First-principles data

compound & space group & case & theory & remark & result \\
\hline
tetragonal BaMg₄Ge₃ & P4/mmm & neutral Ge-site vacancy (5-fold site), periodic cell with 32 atoms & optB86b-vdW & - & electronic DOS in a window of about ±0.4 eV centered on the Fermi energy 0.202 states/eV per atom \\
Li2IrI5Br & Cm & - & HSE06+D3(BJ) & doubtful: a missing or small moment may come from starting with too little spin, or none & calculated band gap Eg 0.00 eV \\